First-principles data

O at an interstitial site (O(i)) in Sb4Se3S3 [Pmc21] was studied in the study of a defect (r2SCAN+rVV10, against HSE06's band edges), where its formation energy of the defect with the Fermi level at mid-gap, under growth conditions that favour it equals 0.59 eV and its interstitial formation energy at mid-gap (elemental reference) equals -1.41 eV.
Within the study of a defect (r2SCAN, against HSE06's band edges), interstitial Ni in Sr3W2O9 [C2/c] is found to have a formation energy of the defect with the Fermi level at mid-gap, under growth conditions that favour it of 0.28 eV and an interstitial formation energy at mid-gap (elemental reference) of 0.28 eV.
Within the study of a defect (r2SCAN, against HSE06's band edges), a Bi substitutional on Sn (Bi(Sn)) in SnZrO4 [Cmmm] is found to have a formation energy of the defect with the Fermi level at mid-gap, under growth conditions that favour it of 1.12 eV.
Within the study of a defect (r2SCAN, against HSE06's band edges), a Pb substitutional on La (Pb(La)) in BiLaO3 [R3c] is found to have a formation energy of the defect with the Fermi level at mid-gap, under growth conditions that favour it of 0.15 eV.
Li at an interstitial site (Li(i)) in Nb8SrO14 [Pbam] was studied in the study of a defect (r2SCAN, against HSE06's band edges), where its formation energy of the defect with the Fermi level at mid-gap, under growth conditions that favour it equals -0.04 eV and its interstitial formation energy at mid-gap (elemental reference) equals -1.82 eV.
Within the study of a defect (r2SCAN+rVV10, against HSE06's band edges), Rh on Sb's site in SbS2 [C2/m] is found to have a formation energy of the defect with the Fermi level at mid-gap, under growth conditions that favour it of 1.24 eV.
Within the study of a defect (r2SCAN, against HSE06's band edges), La on Zr's site in Zr3N4 [Pnma] is found to have a formation energy of the defect with the Fermi level at mid-gap, under growth conditions that favour it of 2.13 eV.
Na at an interstitial site (Na(i)) in Zn2MgTe3 [Cc] was studied in the study of a defect (r2SCAN+rVV10, against HSE06's band edges), where its formation energy of the defect with the Fermi level at mid-gap, under growth conditions that favour it equals 0.85 eV and its interstitial formation energy at mid-gap (elemental reference) equals -0.33 eV.